DFT results

formula & space group & case & theory & remark & result \\
\hline
C$_{26}$H$_{16}$Te$_2$ & P2$_1$/c, monoclinic & - & r2SCAN+D3(BJ) & - & hole conductivity effective mass (directional harmonic mean) 2.258 m0 \\
Ga$_3$AlSe$_2$S$_2$ & P3m1, trigonal & -1.2% uniaxial strain parallel to [1$\bar{1}$00] & HSEsol & - & computed electronic band gap 2.04 eV \\
Ba2NbIrO6 & Fm-3m & - & HLE17 & doubtful & CBM effective mass 0.39 m0 \\
V3MoC4 & Imma & - & HSE & - & D(E) averaged from about 0.4 eV below to about 0.4 eV above E$_F$ 0.430 states/eV per atom \\